Computed values

When AlH3Cl(ads) → AlH3(ads) + Cl(ads) on CoAl(110) with mixed Al/Co termination is calculated with r2SCAN+rVV10//rev-vdW-DF2 (remark: the same calculation in rev-vdW-DF2 missed its lab check; the slab's lower magnetic state isn't used), the activation barrier from the adsorbed reactant is 0.04 eV.
We ran LC-ωPBE-D3(BJ)/SMD//B3LYP-D4 on HF-mediated Ge–Si bond scission in the SiGe model cluster Ge(SiH3)(OH)2-SiH3 in water (3 further explicit waters, etchant at 1 mol/L, associative path) (remark: this method missed its lab check; the change with temperature is unreliable; ωB97M-V's barriers for Ge and SiGe are far above those from measured etch rates) and found that its log10 of the Eyring rate per bond in s⁻¹ (80 °C, 1 mol/L of etchant) is -12.7.